First-principles data

AK13 predicts that Hg5S2Se3 (Cm) (remark: doubtful: the gap is so narrow that the bands may be crossed or inverted) has a computed energy band gap of 0.14 eV.
DFT (LDA) gives a neutral Bi vacancy (next to 1 As and 6 S) in Bi3AsS3 (P21/m) (28-atom cell, from the pure elements) a formation energy of 3.90 eV.
DFT-r2SCAN gives a neutral As-on-Al antisite defect (next to 1 N) in Al₄NPAs₂ (Pmm2, orthorhombic) (32-atom supercell) a maximum host-atom displacement Δr_max of 0.529 Å.
HSEsol predicts that La₅Y₃Bi₄As₂Te₂ (Cm, monoclinic) (remark: doubtful: it includes the strain energy of another functional's geometry) has a ΔH_mix relative to La₄Bi₂AsTe (P2/m) and Y₄Bi₂AsTe (P2/m) of 22.71 meV per atom.
r²SCAN+SOC gives a neutral Ba monovacancy in BaPd₃Ga₂ (P6/mmm, hexagonal) (36-atom supercell, elemental reference states) (remark: doubtful: it includes the strain energy of another functional's geometry) a formation energy of 2.16 eV.
PET-OMAD-S (machine-learned potential) predicts that Nb₅Al₃ (I4/mcm, tetragonal) has a cell volume per atom of 16.9 Å^3/atom.
DFT-HSE06 gives the (100) surface of RbMgAgTe2 (I-4m2) (11.2 Å film) a computed lowest direct bandgap of 1.480 eV.
PBEsol+DMFT gives Fe₂Ni₃Pt₄ (Fmm2, orthorhombic) a largest long-lived d-shell local moment in the paramagnetic state of 2.652 μB and a max. instantaneous d moment of 2.859 μB.
DFT-PBEsol predicts that MgZrRh (Pnma, orthorhombic) has a D(E) averaged from about 0.4 eV below to about 0.4 eV above EF of 0.611 states/eV per atom.
DFT-HSE06 predicts that a thin film exposing the (001) face of Sr₂PdIn₂ (~11 Å thick, indexed on the ordered crystal's axes, outermost In replaced by Ga) has a work function Φ of 2.83 eV.
r²SCAN0 gives a substitutional Se impurity at the S site (site 6 of 6) in HfZrTiS₆ (P3m1, trigonal) (1 out of 24) a computed maximum gap around the Fermi energy of 2.078 eV and a computed occupied-unoccupied gap of 2.078 eV.
PET-MAD-S 1.6 (machine-learned potential) predicts that La₆PS₅ (C2/m, monoclinic) has a ΔEf of -2.37 eV per atom.
DFT-HSE06 gives a substitutional Pb impurity at the Ge site (site 4 of 5) in SnGe₈Si₃ (C2, monoclinic) (1 out of 24) a computed maximum gap around the Fermi energy of 0.752 eV and a computed occupied-unoccupied gap of 0.752 eV.
r²SCAN+D4 predicts that a substitutional Cl impurity at the O site (site 3 of 4) in La-123 (P4mm, tetragonal) (1 out of 28) has a D(E) averaged from about 0.4 eV below to about 0.4 eV above EF of 0.333 states/eV per atom.
DFT-r2SCAN gives the Hf₃Ir₃GaGe₂(101̄0) surface (P6̄2m, hexagonal) (thickness t = 11.3 Å) a nearest-neighbor distance averaged over all atoms of 2.596 Å, a z_max − z_min of the slab's atomic positions of 10.18 Å and a minimum nearest-neighbour distance of 2.486 Å.
HSEsol gives the (100) surface of Cs3H2F (I4/mmm) (4.3 Å film) a CBM depth below vacuum of 0.50 eV.
DFT-PBEsol gives a substitutional Ga impurity at the In site (12-fold site) in Sc₃Rh₂In₄ (P6̄, hexagonal) (1 out of 12) a substitutional energy of -0.32 eV.
DFT-HSE06 predicts that a substitutional Pb impurity at the Sn site in AuSnAs (P3m1, trigonal) (1 out of 9) (remark: doubtful: it includes the strain energy of another functional's geometry) has a substitutional energy of 0.28 eV.
DFT-PBEsol predicts that LaGa₃ (C2/m, monoclinic) (remark: without LO-TO splitting) has an ω_max(Γ) of 241 cm^-1.
DFT-r2SCAN gives a substitutional Ti impurity at the Sc site (next to 5 Cl and 1 Co) in Sc₇CoCl₁₂ (R3̄, rhombohedral) (1 out of 14) a net spin magnetic moment per cell of 1 μB and a maximum atom-resolved spin moment of 0.693 μB.
r²SCAN+SOC gives the (100) surface of Ba3AuAg3 (C2/m) (11.2 Å film) a work function Φ of 2.39 eV.
DFT-r2SCAN predicts that a neutral O monovacancy (next to 1 Hf and 2 V) in ordered V₂Hf₀.₅Ti₀.₅O₅ (Amm2, orthorhombic) (48-atom supercell) has a computed occupied-unoccupied gap of 0.179 eV.
optB88-vdW predicts that LaIr₂O₆ (P3̄1m, trigonal) has a magnetic moment per atom of 0.23 Bohr magnetons per atom.
vdW-DF2 gives a neutral Sr monovacancy in SrCo₂Ga₃ (Cmcm, orthorhombic) (24-atom supercell, elemental reference states) (remark: doubtful: it includes the strain energy of another functional's geometry) a formation energy of 1.31 eV.
DFT-HSE06 gives a substitutional Ta impurity at the Hf site in HfNi₂ZnAl₄ (I4/mmm, tetragonal) (1 out of 4) a D(E) averaged from about 0.4 eV below to about 0.4 eV above EF of 0.274 states/eV per atom.
BEEF-vdW gives the TiMo₃(010) surface (Cmmm, orthorhombic) (thickness t = 11.2 Å) a computed energy band gap of 0.00 eV.
DFT-PBEsol predicts that MgBe₇C₄ (P4̄3m, cubic) has a cell volume per atom of 7.5 Å^3/atom.
revTPSS predicts that a substitutional Au impurity at the Al site (site 3 of 3) in aluminum tetraoxycarbide (Cmc2₁, orthorhombic) (1 out of 24) has a computed maximum gap around the Fermi energy of 2.741 eV and a computed occupied-unoccupied gap of 0.693 eV.
MACE-MPA-0 (machine-learned potential) predicts that a substitutional Sn impurity at the Ge site in alpha-germanium telluride (R3m, rhombohedral) (1 out of 27) has a substitutional energy of -0.30 eV.
DFT (LDA) predicts that Mg₁₅ReP₈N₂₄ (P1, triclinic) has a maximum atom-resolved spin moment of 1.941 μB.
r²SCAN+D3(BJ)+SOC gives a neutral Sc-on-Zn antisite defect in Sc₃Zn₂Ga (P4/mmm, tetragonal) (24-atom supercell) a D(E) averaged from about 0.4 eV below to about 0.4 eV above EF of 0.875 states/eV per atom.
DFT-HSE06 gives a neutral Pd vacancy (next to 10 Pd and 2 Y) in YPd7 (Fm-3m) (32-atom cell) a D(E) averaged from about 0.4 eV below to about 0.4 eV above EF of 0.675 states/eV per atom.